First-principles data

With optPBE-vdW, we obtain for InGa5Bi6 (P3m1) a volume of 35 Å³ per atom. With PET-OMAD-S (machine-learned potential), we obtain for SbAsN6 (R3, #146) (under uniaxial strain of +0.5% in the [11-20] direction) a volume of 12 Å³ per atom. With DFT (PBEsol), we obtain for Ti2Pt2Ni2InAl (P-4m2) a B_0 of 182 GPa. With r2SCAN meta-GGA, we obtain for TaNb2Ru (F-43m, #216) (in the unit cell of TaV2Ru) an electron-phonon coupling parameter of 0.257 and a 300 K electron mean free path of 14.89 nm. Calculations on CaMgPH (R-3m, #166) with r2SCAN meta-GGA yield an electron effective mass m* of 0.51 m₀. With r2SCAN meta-GGA, we obtain for Co2Si3 (P-3m1, #164) a volume of 12 Å³ per atom. With DFT (PBEsol), we obtain for TaNb3Mo4 (Pmmm) (+0.8% uniaxial strain along [010]) a softest optical mode frequency at q = 0 (negative if unstable) of 95.11 cm-1. With MGGAC, we obtain for Hf3N4 (C2/m, #12) a calculated E_g (direct) of 1.531 eV. Experiment gives Hf3N4 (cubic (c-Hf3N4), I-43d) a band gap of 1.8 eV. With DFT (PBEsol), we obtain for ordered Hg0.2Zn0.8Te (I-4m2, #119) (P = 2 GPa) a calculated electronic band gap of 0.8 eV. With HISS, we obtain for KCuO (I4/mmm) a softest optical mode frequency at q = 0 (negative if unstable) of 64.68 cm-1. With HSE06 hybrid DFT, we obtain for LaMgNi2Ga2 (P-3m1, #164) (P = 3 GPa) (remark: without LO-TO splitting) a highest phonon wavenumber at q = 0 (without LO–TO splitting) of 318 cm-1. With DFT (PBEsol), we obtain for In2Ga2AsP2Sb (P2) (remark: without LO-TO splitting) a highest phonon wavenumber at q = 0 (without LO–TO splitting) of 310 cm-1. With HSE06 hybrid DFT, we obtain for MoSi2-type Au2Al (I4/mmm, #139) (under uniaxial strain of -0.8% in the [110] direction) a softest optical mode frequency at q = 0 (negative if unstable) of 83.25 cm-1. With HSE12s, we obtain for ordered Ta0.5Nb0.5P (Pmm2, #25) an elastic-constant Debye temperature T_D of 505.3 K. Calculations on LiHfNO (P-6m2, #187) with MACE-MPA-0 (machine-learned potential) yield an elastic modulus C44 of 106.3 GPa and a Hill-averaged Poisson ratio of 0.312. Calculations on ZrSiC2 (P3m1) with DFT (PBEsol) yield a B_0 of 165 GPa.